Simulation summary

SiO₂ (amorphous, densified), one CO2 molecule, at rest in the lowest-energy site of one cell, centered 2.48 Å from the nearest atom of the pristine glass, shortest contact C–O 2.58 Å; r2SCAN+rVV10 (remark: the glass is a bond-switching model); highest harmonic frequency from the guest-only partial Hessian 2420 1/cm; rigid-host harmonic frequency ω of guest mode 2 (in descending order of frequency) 1360 1/cm; 3rd highest guest harmonic frequency in the frozen-host approximation 630 1/cm; 4th highest harmonic frequency from the guest-only partial Hessian 620 1/cm; 5th highest harmonic frequency from the guest-only partial Hessian 220 1/cm; 6th highest harmonic frequency from the guest-only partial Hessian 180 1/cm